DFT results

Within r2SCAN+rVV10, CdNa<sub>2</sub>Sb<sub>2</sub>Yb (Pmc2<sub>1</sub>, No. 26) is found to have a Bader partial charge averaged over Na sites of 0.81 e, a Bader partial charge averaged over Yb sites of 1.36 e, a Bader partial charge averaged over Cd sites of 0.07 e and a Bader partial charge averaged over Sb sites of -1.52 e.